Computed values

| Compound | System | Theory | AlF kinetic energy perpendicular to the surface at 6.67 fs [eV] | AlF kinetic energy perpendicular to the surface at 13.58 fs [eV] | AlF kinetic energy perpendicular to the surface at 21.04 fs [eV] | AlF kinetic energy perpendicular to the surface at 28.03 fs [eV] | AlF kinetic energy perpendicular to the surface at 37.32 fs [eV] | AlF kinetic energy perpendicular to the surface at 47.78 fs [eV] |
|---|---|---|---|---|---|---|---|---|
| fluorinated α-Al2O3(1-102) (terminal F 8.2 nm⁻², bridging F 8.2 nm⁻²) | recoil ejection of AlF from the surface, 15.79 eV recoil of AlF as a whole along the outward surface normal, with 3 Al-O and 2 Al-F bonds to the surface and Al 1.57 Å below the highest atom, 1.22 nm² cell, 0 K, single trajectory | r2SCAN molecular dynamics | 14.72 | 12.59 | 10.29 | 8.50 | 6.64 | 5.35 |